Computed values

crystal; symmetry; case; functional; remark; result
Al(iPr-amd) adsorbed on Al-terminated Ni2Al3(10-11); -; iPr-amd: N,N'-diisopropylacetamidinate; optB88-vdW//rev-vdW-DF2; the same calculation in rev-vdW-DF2 missed its lab check; formation energy (against Al(s), CH4(g), NH3(g) and H2(g)) 4.44 eV
CH3CH2C adsorbed on Si-terminated HfSi(210) (axes b < c < a); -; -; optB88-vdW//rev-vdW-DF2; the same calculation in rev-vdW-DF2 missed its lab check; formation energy (against CH4(g) and H2(g)) 2.12 eV
O interstitial near the amorphous Al₂O₃/amorphous InGaZn₄O₇ interface; -; 0.7 Å into the amorphous Al2O3 from interface 1, bonded to 1 Al + 3 Zn at charge +1, bonded to 1 Al + 1 Ga + 1 Zn at charge -2, Fermi level at the VBM of amorphous InGaZn4O7, against O2 molecules; hybrid DFT (HSE06); "one site in one model; the defect moves or rebonds away from this site; not converged with the cell's size; its depth differs with its charge; not checked against measurements"; formation energy (charge +1) 0.32 eV
O-site F in amorphous Ga-Zn mixed oxide ([Ga]:[Zn] = 2:1); -; O site originally coordinated by three Ga at 1.89, 1.93 and 1.96 Å, Fermi level at the CBM, relative to ½F₂ and ½O₂; DFT (r2SCAN); "a learned potential made the glass; not checked against measurements; one site in one model; includes a lasting rearrangement of the glass"; formation energy (charge +1) -0.89 eV
Ru(CH3NC(CH3)NCH2)(Me-amd) adsorbed on Al/Ru-terminated RuAl(110); -; Me-amd: N,N'-dimethylacetamidinate; r²SCAN+rVV10//rev-vdW-DF2; "the same calculation in rev-vdW-DF2 missed its lab check; the slab's lower magnetic state isn't used"; formation energy (against Ru(s), CH4(g), NH3(g) and H2(g)) 7.68 eV
single N₂ molecule in an interstitial position in amorphous 5:1 Ga-Zn oxide; -; E_F at the conduction band minimum, N₂ gas reservoir, average for sites adjoining voids; DFT (r2SCAN); "a learned potential made the glass; not checked against measurements; without dispersion"; formation energy (charge 0) 1.01 eV
nitrogen on the oxygen site near the interface of SiO₂ on polar-face GaN; -; 1.3 Å into the amorphous SiO2 from interface 1, the Ga face, (0001), of GaN against SiO2, at a site bonded to 1 Ga + 1 Si, Fermi level at the VBM of GaN, against N2 molecules and O2 molecules; DFT (r2SCAN); "one site in one model; includes a wider rearrangement of the stack; not checked against measurements"; formation energy (charge +2) 4.44 eV
BH₂ adsorbed on a (111) rhodium surface already carrying 1.9 acetylacetonate groups per square nanometer; -; 1.57 nm² cell, acac: acetylacetonate; RPBE//rev-vdW-DF2; the same calculation in rev-vdW-DF2 missed its lab check on clean surfaces; formation energy (against BH3(g) and H2(g)) -1.63 eV
CH₃O* on C₂H₅-precovered Ru(0001), 5.9 C₂H₅ nm⁻²; -; in-plane cell area 1.02 nm²; rev-vdW-DF2; this method missed its lab check on clean surfaces; "formation energy (against CH4(g), H2O(g) and H2(g)) 1.15 eV; change in adsorption energy from the clean surface (positive if weaker) 0.80 eV"
Ni(C2H4)Cl adsorbed on Al-terminated NiAl(100); -; -; r²SCAN+rVV10//rev-vdW-DF2; the same calculation in rev-vdW-DF2 missed its lab check; formation energy (against Ni(s), CH4(g), HCl(g) and H2(g)) -1.38 eV
C interstitial near the nitrided SiO₂/4H-SiC interface on the polar faces; -; 5.5 Å into the amorphous SiO2 from interface 1, the Si face, (0001), of 4H-SiC against nitrided SiO2, bonded to 1 O + 1 Si at charge +2, bonded to 1 O + 2 Si at charge -1, Fermi level at the VBM of 4H-SiC, against graphite; DFT (r2SCAN); "one site in one model; includes a wider rearrangement of the stack; not checked against measurements"; "formation energy (charge +2) 3.81 eV; formation energy (charge 0) 3.97 eV"
OC(O)CC(O)O/Ir(100); -; -; rev-vdW-DF2; this method missed its lab check; formation energy (against H2O(g), CH4(g) and H2(g)) 4.46 eV
Al(C2H5)2 adsorbed on Al/Cu-terminated η2-CuAl(001) (axes b < c < a); -; -; r²SCAN+rVV10//rev-vdW-DF2; the same calculation in rev-vdW-DF2 missed its lab check; formation energy (against Al(s), CH4(g) and H2(g)) 2.10 eV
interstitial H near the interface of HfO2 on GaN(0001); -; 3.9 Å into the amorphous HfO2 from interface 1, the Ga face, (0001), of GaN against HfO2, bonded to 1 O at charge +1, bonded to 3 Hf at charge -1, Fermi level at the VBM of GaN, against H2 molecules; HISS; "one site in one model; includes a wider rearrangement of the stack; not checked against measurements"; formation energy (charge +1) -5.40 eV
interstitial O near the interface of HfO2/SiO2 on Si(001); -; 0.8 Å into the Si from interface 1, the upper (001) face of Si against SiO2, bonded to 2 Si at charge 0, bonded to 2 Si at charge -2, Fermi level at the VBM of Si, against O2 molecules; hybrid DFT (HSE06); "one site in one model; the defect moves or rebonds away from this site; not converged with the cell's size; its depth differs with its charge; not checked against measurements"; formation energy (charge -2) -1.73 eV
a Si vacancy near the interface of Si3N4 on Si(001); -; 9.3 Å into the Si from interface 1, at a site bonded to 4 Si, Fermi level at the VBM of Si, against Si; hybrid DFT (HSE06); "one site in one model; the defect moves or rebonds away from this site; not checked against measurements"; formation energy (charge -1) 4.73 eV
adsorbed SiHCl₂ on the Si-terminated tetragonal-phase MoSi₂(112) slab with a preadsorbed (CH₃)₃CN coverage of 2.4 nm⁻²; -; in-plane cell area 1.65 nm²; optB88-vdW//rev-vdW-DF2; "the same calculation in rev-vdW-DF2 missed its lab check on clean surfaces; the layer rearranges into a higher form than its reference, and a lower one may exist"; formation energy (against HCl(g), SiH4(g) and H2(g)) -2.28 eV
single H at an O vacancy in amorphous In-Ga-Sn-Zn-O with atomic ratio In:Ga:Sn:Zn = 2:1:1:2; -; averaged over sites, Fermi level at E_C, chemical potentials from ½O₂ and ½H₂; DD-PBE0; "a learned potential made the glass; not checked against measurements; some of its traps are shallow in r2SCAN, and may ionise in a larger cell; at some sites another trap is over 1 eV lower"; formation energy (charge -1) 4.27 eV
Al(CH3CH(CH2)CH3)(Me-amd) adsorbed on Al/Cu-terminated θ-CuAl2(101); -; Me-amd: N,N'-dimethylacetamidinate; optB88-vdW//rev-vdW-DF2; the same calculation in rev-vdW-DF2 missed its lab check; formation energy (against Al(s), CH4(g), NH3(g) and H2(g)) 4.22 eV
SiH₃SiHSiH₃ adsorbed at 2.9 CH₂CHCH₂ nm⁻² precoverage on the Ni-terminated δ-Ni₂Si(100) surface (axes b<a<c); -; in-plane cell area 1.05 nm²; rev-vdW-DF2; "this method missed its lab check on clean surfaces; the layer rearranges into a higher form than its reference, and a lower one may exist; an adsorbate has partly split; an adsorbed state may be short-lived"; formation energy (against SiH4(g) and H2(g)) -1.79 eV
O vacancy with one H inside, in amorphous InYO (cation ratio In:Y = 5:1); -; averaged over sites, Fermi level at E_C, chemical potentials from ½O₂ and ½H₂; DD-PBE0; "a learned potential made the glass; not checked against measurements"; formation energy (charge +1) 3.53 eV
SiHI₂ on Ru/Si-terminated RuSi(110) (CsCl type) with 7.2 Cl/nm² precoverage; -; in-plane cell area 0.97 nm²; optB88-vdW//rev-vdW-DF2; "the same calculation in rev-vdW-DF2 missed its lab check on clean surfaces; the layer rearranges into a higher form than its reference, and a lower one may exist"; "formation energy (against HI(g), SiH4(g) and H2(g)) -2.03 eV; change in adsorption energy from the clean surface (positive if weaker) 1.42 eV"
SiFCH₃ adsorbate on the Co/Si-terminated CoSi₂(110) facet; -; -; RPBE//rev-vdW-DF2; the same calculation in rev-vdW-DF2 missed its lab check; formation energy (against CH4(g), SiH4(g), HF(g) and H2(g)) -0.99 eV
AlH₂ adsorbed on an aluminum-terminated Al₃Ta(110) slab precovered with 17.9 tantalum atoms per nm²; -; in-plane cell area 1.4 nm²; RPBE//rev-vdW-DF2; "the same calculation in rev-vdW-DF2 missed its lab check on clean surfaces; an adsorbed state may be short-lived"; "formation energy (against Al(s) and H2(g)) -1.92 eV; change in adsorption energy from the clean surface (positive if weaker) -1.98 eV"
a Si vacancy near the interface of Al2O3 on Si(001); -; 8.6 Å into the Si from interface 1, the upper (001) face of Si against Al2O3, at a site bonded to 4 Si, Fermi level at the VBM of Si, against Si; DFT (r2SCAN); "one site in one model; a nearby site is lower; a lower state of another sort isn't counted; not checked against measurements"; "formation energy (charge +2) 4.26 eV; formation energy (charge +1) 3.83 eV; formation energy (charge 0) 3.90 eV"
interstitial O near the interface of amorphous Al2O3 on amorphous In3GaZn2O8; -; 3.4 Å into the amorphous In3GaZn2O8 from interface 2, bonded to 1 In + 1 O + 1 Zn at charge 0, bonded to 1 In + 2 Zn at charge -2, Fermi level at the VBM of amorphous In3GaZn2O8, against O2 molecules; HISS; "one site in one model; the defect moves or rebonds away from this site; not converged with the cell's size; its depth differs with its charge; not checked against measurements"; formation energy (charge -2) 4.17 eV
ZrCp2 adsorbed on Al-terminated D023-ZrAl3(110); -; -; RPBE//rev-vdW-DF2; the same calculation in rev-vdW-DF2 missed its lab check; formation energy (against Zr(s), CH4(g) and H2(g)) 11.34 eV
a Ge vacancy near the interface of SiO2 on Si0.75Ge0.25(110) strained to Si; -; 4.6 Å into the Si0.75Ge0.25 from interface 2, at a site bonded to 4 Si, Fermi level at the VBM of Si0.75Ge0.25, against Ge; DFT (r2SCAN); "one site in one model; the defect moves or rebonds away from this site; not checked against measurements"; formation energy (charge +1) 3.32 eV
atomic O adsorbed on IrSi(011) (indexed with b < a < c, Si termination) pre-dosed to 2.5 OH per nm²; -; in-plane cell area 1.57 nm²; optB88-vdW//rev-vdW-DF2; the same calculation in rev-vdW-DF2 missed its lab check on clean surfaces; "formation energy (against H2O(g) and H2(g)) -0.02 eV; change in adsorption energy from the clean surface (positive if weaker) -0.09 eV"
Hf(HBr)(NH₂)Br₂ adsorbate on the Hf/N-terminated HfN(100) facet; -; -; RPBE//rev-vdW-DF2; "the same calculation in rev-vdW-DF2 missed its lab check; a structure isn't fully relaxed; a bond is so stretched that an adsorbate may be little more than its pieces; some starts fell apart, so it may be short-lived"; formation energy (against Hf(s), HBr(g), NH3(g) and H2(g)) -4.91 eV
tetragonal Al₃Ru₂; I4/mmm, No. 139; neutral Ru-site vacancy, chemical-potential range limited by precipitation of the pure elements or by vacancies forming spontaneously, without other compounds as competing phases; optB86b-vdW on r²SCAN geometries; not checked against measurements; "formation energy (Ru-rich) 2.38 eV; formation energy (Al-rich) 0.71 eV"
Al(CH₃)₂ on Al/Ir-terminated IrAl(110) with 3.9 preadsorbed Al atoms/nm²; -; in-plane cell area 1.02 nm²; rev-vdW-DF2; this method missed its lab check on clean surfaces; "formation energy (against Al(s), CH4(g) and H2(g)) -0.26 eV; change in adsorption energy from the clean surface (positive if weaker) 0.22 eV"